{"formula": "Zn6Ba5", "sg": "P-6m2", "xc": "PET-OMat-S (machine-learned potential)", "formation energy [eV per atom]": -0.16}
{"formula": "CoSi", "sg": "P2_13", "case": "lattice parameters set to VSi values", "experimental value": "unstrained CoSi (B20, P213): Debye temperature = 625 K (from elastic constants)", "xc": "PET-OMAD-S (machine-learned potential)", "longitudinal sound velocity v_l (polycrystalline) [km/s]": 4.362, "transverse acoustic velocity v_T in polycrystalline form [km/s]": 2.937, "Debye temperature derived from elastic moduli [K]": 406.5}
{"formula": "ScHSSe", "sg": "Cmc2_1", "xc": "r2SCAN+rVV10", "CBM effective mass [m0]": 1.15}
{"formula": "PbSi5Ge6", "sg": "C222", "xc": "MN12-SX", "calculated band gap [eV]": 0.66}
{"formula": "CS2", "sg": "Cmce", "case": "at p = 2 GPa", "xc": "HSE06+D3", "mean atomic volume [A^3/atom]": 22.9}
{"formula": "ScBa2N4", "sg": "I4/mmm", "case": "lattice parameters set to Ba2ScO4 values", "xc": "TM", "density of states within about 0.2 eV of the Fermi energy [states/eV per atom]": 0.958}
{"formula": "C4H12F2CuN20", "sg": "P4nc", "xc": "DFT-LDA", "magnetization M [Bohr magnetons per atom]": 0.03}
{"formula": "Ti4Mn", "sg": "I4/m", "xc": "DFT (PBEsol)", "bulk modulus K [GPa]": 134}
{"formula": "ordered Cd0.5Zn0.5Se0.875Te0.125", "sg": "P3m1", "xc": "MACE-MPA-0+D3(BJ) (machine-learned potential)", "bulk modulus K [GPa]": 51}
{"formula": "SbGaS2Se", "sg": "Cm", "xc": "HSE12", "calculated band gap [eV]": 1.94}
{"formula": "BaSbAs2", "sg": "C2/m", "case": "at p = 1 GPa", "xc": "DFT (PBEsol)", "density of states within about 0.2 eV of the Fermi energy [states/eV per atom]": 0.150}
{"formula": "tetragonal TiCaO3 perovskite", "case": "-1.5% [110] uniaxial strain", "xc": "DFT (r2SCAN)", "remark": "doubtful", "CBM effective mass [m0]": 0.89}